crystal, space group, theory, theoretical band gap [eV]
Cl1 I3 Pd1 Rb2, Amm2, hybrid DFT (HSE06), 1.76